Task: estimate the DD-r²SCAN + one-dimensional multiphonon theory with HSE06 coupling result for N on the O site (N(O)) in zircon-type HfSiO4 (total spin moment of 1 μB in the +2 charge state and 0 μB in the +1 charge state, with a metastable structure in the +2 charge state) (remark: one charge is never the lowest (negative U); the same atoms are lower as another defect; the spin is unsure; from an extrapolated curve; such values missed their lab check badly, and real capture can be far faster).
Answer: direct multiphonon capture cross-section at 300 K (hole capture at charge +1) 2.3e-18 cm²

Task: estimate the r²SCAN + one-dimensional multiphonon theory with HSE06 coupling result for Ca on the Hf site complexed with an O-site vacancy (Ca(Hf)–V(O)) in monoclinic HfO2 (P21/c) (O site, CN = 3 (Hf), d_avg = 2.08 Å, M = 1 μB (q = -1), 0 μB (q = -2), metastable at q = -2) (remark: such values missed their lab check badly, and real capture can be far faster).
Answer: direct multiphonon capture cross-section at 300 K (electron capture at charge -1) 9.2e-19 cm²

Q: What does DD-r²SCAN + one-dimensional multiphonon theory with HSE06 coupling give for Sc on the Al site (Sc(Al)) in α-Al2O3 (R-3c) (spin magnetic moments of 1 and 0 μB in charge states +1 and 0, respectively) (remark: from an extrapolated curve; such values missed their lab check badly, and real capture can be far faster)?
A: The direct multiphonon capture cross-section at 300 K (hole capture at charge 0) is 3.3e-15 cm².

Q: What does HSE06 + one-dimensional multiphonon theory give for N on O's site next to a vacancy of O in beta-Ga2O3 (C2/m) (on the O site with 4 Ga neighbours at a mean 2.01 Å and the O site with 3 Ga neighbours at a mean 1.87 Å, net spin 1 μB at charge +2 and 0 μB at charge +1, in a metastable form at charge +1) (remark: other routes probably dominate; such values missed their lab check badly, and real capture can be far faster)?
A: The direct multiphonon capture cross-section at 300 K (electron capture at charge +2) is 2.1e-16 cm², the direct multiphonon capture cross-section at 150 K (electron capture at charge +2) is 1.9e-16 cm², the direct multiphonon capture cross-section at 450 K (electron capture at charge +2) is 2.9e-16 cm², the direct multiphonon capture coefficient at 300 K (electron capture at charge +2) is 4.7e-09 cm³/s and the activation energy of the capture cross-section near 300 K (electron capture at charge +2) is 0.02 eV.

Task: estimate the HSE06 + one-dimensional multiphonon theory result for N on the O site (N(O)) in rhombohedral AlLaO3 (R-3c) (spin magnetic moments of 1 and 0 μB in charge states 0 and -1, respectively) (remark: from an extrapolated curve; other routes probably dominate; such values missed their lab check badly, and real capture can be far faster).
Answer: direct multiphonon capture cross-section at 300 K (hole capture at charge -1) 1.9e-17 cm², direct multiphonon capture cross-section at 150 K (hole capture at charge -1) 1.2e-17 cm², direct multiphonon capture cross-section at 450 K (hole capture at charge -1) 3.8e-17 cm², direct multiphonon capture coefficient at 300 K (hole capture at charge -1) 1.4e-10 cm³/s and activation energy of the capture cross-section near 300 K (hole capture at charge -1) 0.04 eV

Task: estimate the r²SCAN + one-dimensional multiphonon theory with HSE06 coupling result for Ge on the Ga site complexed with Li on the Ga site (Ge(Ga)–Li(Ga)) in wurtzite GaN (spin magnetic moments of 1 and 0 μB in charge states 0 and -1, respectively) (remark: other routes probably dominate; such values missed their lab check badly, and real capture can be far faster).
Answer: direct multiphonon capture cross-section at 300 K (electron capture at charge 0) 6.7e-24 cm²

Q: What does DD-r²SCAN + one-dimensional multiphonon theory with HSE06 coupling give for P on Al's site in wurtzite AlN (P63mc) (net spin 0 μB at charge 0 and 1 μB at charge -1) (remark: one charge is never the lowest (negative U); the carrier changes its orbital on the way; from an extrapolated curve; such values missed their lab check badly, and real capture can be far faster)?
A: The direct multiphonon capture cross-section at 300 K (electron capture at charge 0) is 3e-15 cm².

Task: estimate the HSE06 + one-dimensional multiphonon theory result for Si on the Y site (Si(Y)) in cubic Y2O3 (Ia-3) (Y site, CN = 6 (O), d_avg = 2.28 Å, M = 0 μB (q = -1), 1 μB (q = -2), metastable at q = -1) (remark: it has rearranged away from the named sites; other routes probably dominate; such values missed their lab check badly, and real capture can be far faster).
Answer: direct multiphonon capture cross-section at 300 K (electron capture at charge -1) 5.8e-19 cm², direct multiphonon capture cross-section at 150 K (electron capture at charge -1) 1.9e-19 cm², direct multiphonon capture cross-section at 450 K (electron capture at charge -1) 8.8e-19 cm², direct multiphonon capture coefficient at 300 K (electron capture at charge -1) 9.4e-12 cm³/s and activation energy of the capture cross-section near 300 K (electron capture at charge -1) 0.03 eV

Q: What does HSE06 + one-dimensional multiphonon theory give for vanadium (V, which isn't a vacancy) on Zr's site in monoclinic ZrO2 (P21/c) (net spin 2 μB at charge -1 and 3 μB at charge -2) (remark: such values missed their lab check badly, and real capture can be far faster)?
A: The direct multiphonon capture cross-section at 300 K (electron capture at charge -1) is 3.5e-18 cm², the direct multiphonon capture cross-section at 150 K (electron capture at charge -1) is 1e-18 cm², the direct multiphonon capture cross-section at 450 K (electron capture at charge -1) is 5.8e-18 cm², the direct multiphonon capture coefficient at 300 K (electron capture at charge -1) is 2.4e-11 cm³/s and the activation energy of the capture cross-section near 300 K (electron capture at charge -1) is 0.04 eV.

Q: What does HSE06 + one-dimensional multiphonon theory give for vanadium (V, which isn't a vacancy) on Ti's site in anatase TiO2 (I41/amd) (net spin 0 μB at charge +1 and 1 μB at charge 0) (remark: the carrier changes its orbital on the way; from an extrapolated curve; such values missed their lab check badly, and real capture can be far faster)?
A: The direct multiphonon capture cross-section at 300 K (electron capture at charge +1) is 1.2e-14 cm², the direct multiphonon capture cross-section at 150 K (electron capture at charge +1) is 1.8e-14 cm², the direct multiphonon capture cross-section at 450 K (electron capture at charge +1) is 9.6e-15 cm², the direct multiphonon capture coefficient at 300 K (electron capture at charge +1) is 1.5e-07 cm³/s and the activation energy of the capture cross-section near 300 K (electron capture at charge +1) is -0.01 eV.

Q: What does HSE06 + one-dimensional multiphonon theory give for N on O's site in rutile GeO2 (P42/mnm) (net spin 1 μB at charge +2 and 0 μB at charge +1, in a metastable form at charge +2) (remark: one charge is never the lowest (negative U); other routes probably dominate; such values missed their lab check badly, and real capture can be far faster)?
A: The direct multiphonon capture cross-section at 300 K (electron capture at charge +2) is 1.8e-16 cm², the direct multiphonon capture cross-section at 150 K (electron capture at charge +2) is 1e-16 cm², the direct multiphonon capture cross-section at 450 K (electron capture at charge +2) is 3.4e-16 cm², the direct multiphonon capture coefficient at 300 K (electron capture at charge +2) is 4e-09 cm³/s and the activation energy of the capture cross-section near 300 K (electron capture at charge +2) is 0.04 eV.

Task: estimate the HISS + one-dimensional multiphonon theory with HSE06 coupling result for B on C's site next to a vacancy of C in 4H-SiC (P63mc) (on the quasi-cubic site of C and the quasi-cubic site of C, net spin 1 μB at charge 0 and 0 μB at charge -1) (remark: from an extrapolated curve; other routes probably dominate; such values missed their lab check badly, and real capture can be far faster).
Answer: direct multiphonon capture cross-section at 300 K (hole capture at charge -1) 1e-20 cm²

Task: estimate the HISS + one-dimensional multiphonon theory with HSE06 coupling result for As on the O site (As(O)) in wurtzite ZnO (P63mc) (spin magnetic moments of 2 and 1 μB in charge states +1 and 0, respectively) (remark: the carrier changes its orbital on the way; from an extrapolated curve; depends on where the coupling is taken; such values missed their lab check badly, and real capture can be far faster).
Answer: direct multiphonon capture cross-section at 300 K (hole capture at charge 0) 1.4e-19 cm²

Q: What does HSE06 + one-dimensional multiphonon theory give for a vacancy of Ga in zinc-blende GaSb (F-43m) (net spin 1 μB at charge -2 and 0 μB at charge -3) (remark: from an extrapolated curve; other routes probably dominate; such values missed their lab check badly, and real capture can be far faster)?
A: The direct multiphonon capture cross-section at 300 K (hole capture at charge -3) is 6.5e-22 cm², the direct multiphonon capture cross-section at 450 K (hole capture at charge -3) is 7.4e-20 cm², the direct multiphonon capture coefficient at 300 K (hole capture at charge -3) is 1.1e-14 cm³/s and the activation energy of the capture cross-section near 300 K (hole capture at charge -3) is 0.30 eV.

Task: estimate the DD-r²SCAN + one-dimensional multiphonon theory with HSE06 coupling result for Ni on Si's site in Si2N2O (Cmc21) (net spin 4 μB at charge 0 and 3 μB at charge -1) (remark: the spin is unsure; from an extrapolated curve; such values missed their lab check badly, and real capture can be far faster).
Answer: direct multiphonon capture cross-section at 300 K (hole capture at charge -1) 9.8e-16 cm²

Q: What does r²SCAN + one-dimensional multiphonon theory with HSE06 coupling give for Sn on the Si site complexed with a Si-site vacancy (Sn(Si)–V(Si)) in α-quartz SiO2 (P3221) (total spin moment of 1 μB in the -1 charge state and 0 μB in the -2 charge state, with a metastable structure in the -2 charge state) (remark: the same atoms are lower as another defect; it has rearranged away from the named sites; one vibration describes it poorly; other routes probably dominate; such values missed their lab check badly, and real capture can be far faster)?
A: The direct multiphonon capture cross-section at 300 K (hole capture at charge -2) is 8.7e-22 cm².

Q: What does r²SCAN + one-dimensional multiphonon theory with HSE06 coupling give for Hg on the In site (Hg(In)) in cubic In2O3 (6-coordinate In site, mean In–O bond length 2.19 Å, spin-only moments 1 μB (charge 0) and 0 μB (charge -1)) (remark: other routes probably dominate; such values missed their lab check badly, and real capture can be far faster)?
A: The direct multiphonon capture cross-section at 300 K (electron capture at charge 0) is 2.9e-20 cm².

Task: estimate the HISS + one-dimensional multiphonon theory with HSE06 coupling result for Ga on the Hf site complexed with an O-site vacancy (Ga(Hf)–V(O)) in ZrHfO4 (Pc) (O site, 2 Hf + 1 Zr neighbours at a mean 2.11 Å, net moment 1 μB at charge -2 and 0 μB at charge -3) (remark: it has rearranged away from the named sites; such values missed their lab check badly, and real capture can be far faster).
Answer: direct multiphonon capture cross-section at 300 K (electron capture at charge -2) 1.5e-19 cm²

Q: What does r²SCAN + one-dimensional multiphonon theory with HSE06 coupling give for Pb on the Zn site (Pb(Zn)) in sphalerite (ZnS) (spin magnetic moments of 0 and 1 μB in charge states +2 and +1, respectively) (remark: other routes probably dominate; such values missed their lab check badly, and real capture can be far faster)?
A: The direct multiphonon capture cross-section at 300 K (hole capture at charge +1) is 1.1e-22 cm².

Q: What does DD-r²SCAN + one-dimensional multiphonon theory with HSE06 coupling give for Ni on the Sn site (Ni(Sn)) in tetragonal rutile SnO2 (spin magnetic moments of 3 and 2 μB in charge states -1 and -2, respectively) (remark: the spin is unsure; other routes probably dominate; such values missed their lab check badly, and real capture can be far faster)?
A: The direct multiphonon capture cross-section at 300 K (electron capture at charge -1) is 2.2e-22 cm² and the direct multiphonon capture cross-section at 300 K (hole capture at charge -2) is 9e-20 cm².

Task: estimate the HSE06 + one-dimensional multiphonon theory result for Ir on the Si site (Ir(Si)) in zinc-blende SiGe (atomically ordered alloy, net magnetization 1 μB/cell (q = 0), 0 μB/cell (q = -1)) (remark: the same atoms are lower as another defect; the spin is unsure; from an extrapolated curve; depends on where the coupling is taken; such values missed their lab check badly, and real capture can be far faster).
Answer: direct multiphonon capture cross-section at 300 K (electron capture at charge 0) 5e-15 cm², direct multiphonon capture cross-section at 150 K (electron capture at charge 0) 5.5e-15 cm², direct multiphonon capture cross-section at 450 K (electron capture at charge 0) 4.1e-15 cm², direct multiphonon capture coefficient at 300 K (electron capture at charge 0) 1e-07 cm³/s and activation energy of the capture cross-section near 300 K (electron capture at charge 0) -0.01 eV

Q: What does HISS + one-dimensional multiphonon theory with HSE06 coupling give for Li on the Zn site complexed with Si on the Ga site (Li(Zn)–Si(Ga)) in ZnGaInO4 (P2/m) (cation-ordered cell, M = 1 μB at charge +1, M = 0 μB at charge 0) (remark: from an extrapolated curve; such values missed their lab check badly, and real capture can be far faster)?
A: The direct multiphonon capture cross-section at 300 K (hole capture at charge 0) is 6.3e-17 cm².

Task: estimate the r²SCAN + one-dimensional multiphonon theory with HSE06 coupling result for Rh on the Ga site (Rh(Ga)) in zinc-blende GaP (total spin moment of 2 μB in the 0 charge state and 3 μB in the -1 charge state, with a metastable structure in the 0 charge state) (remark: from an extrapolated curve; other routes probably dominate; such values missed their lab check badly, and real capture can be far faster).
Answer: direct multiphonon capture cross-section at 300 K (hole capture at charge -1) 2.8e-21 cm²

Task: estimate the HISS + one-dimensional multiphonon theory with HSE06 coupling result for B on the Si site complexed with C on the N site (B(Si)–C(N)) in beta-Si3N4 (P63/m) (3-coordinate N site, mean N–Si bond length 1.73 Å, spin-only moments 0 μB (charge +2) and 1 μB (charge +1)) (remark: depends on where the coupling is taken; such values missed their lab check badly, and real capture can be far faster).
Answer: direct multiphonon capture cross-section at 300 K (hole capture at charge +1) 7.5e-22 cm²